At the WC level, a neutral V<sub>Ag</sub> center in tetragonal Au<sub>4</sub>Ag<sub>4</sub>Sn (I4/mmm, tetragonal) (27-atom host supercell) shows an electronic density of states near the Fermi level (within about 0.4 eV) of 0.283 states/eV per atom.